1. rocksalt MgO, (001) film at -2% biaxial strain, space group I4/mmm, pseudocubic axes a ≤ b: PBEsol on r2SCAN+rVV10 geometries (remark: not checked against measurements) average Born effective charge of Mg along the a axis 1.94 e, site-averaged b-axis Born effective charge of magnesium 1.94 e, average Born effective charge of Mg along the c axis 1.97 e, average Born effective charge of O along the a axis -1.94 e, site-averaged b-axis Born effective charge of oxygen -1.94 e, average Born effective charge of O along the c axis -1.97 e
2. Sr-doped rock-salt MgO (4 Sr replacing Mg in 16 formula units), one quasi-random cell, stress-free, space group P1, pseudocubic axes a ≤ b ≤ c: PBEsol on r2SCAN+rVV10 geometries (remark: not checked against measurements) average Born effective charge of Mg along the a axis 2.05 e, site-averaged b-axis Born effective charge of magnesium 2.05 e, average Born effective charge of Mg along the c axis 2.04 e, average Born effective charge of Sr along the a axis 2.40 e, site-averaged b-axis Born effective charge of strontium 2.40 e, average Born effective charge of Sr along the c axis 2.57 e
3. anatase TiO<sub>2</sub> co-doped with 1 Mg and 2 Sb on Ti sites per 8 formula units, lowest arrangement found, stress-free, space group P2, the ideal anatase cell's axes a ≤ b: PBEsol on r2SCAN+rVV10 geometries (remark: not checked against measurements) average Born effective charge of Mg along the a axis 2.38 e, site-averaged b-axis Born effective charge of magnesium 2.38 e, average Born effective charge of Mg along the c axis 2.36 e, average Born effective charge of O along the a axis -2.63 e, site-averaged b-axis Born effective charge of oxygen -2.63 e, average Born effective charge of O along the c axis -2.36 e